H₁₂CuSnN₂O₆ (P1̄); r2SCAN; maximum local spin moment: 0.660 Bohr magnetons
KVW2O9 (Cmmm); PBE+U; maximum local spin moment: 0.000 Bohr magnetons
KNaNiF₄ (Fmm2), biaxially strained by -1.5% in the (001) plane; r2SCAN; maximum local spin moment: 1.695 Bohr magnetons; strain energy Es: 3.290 meV atom⁻¹; mean in-plane stress (negative in compression): -2.259 GPa
LiFeNO₄ (Pnma); LDA (remark: not the ground state); maximum local spin moment: 3.520 Bohr magnetons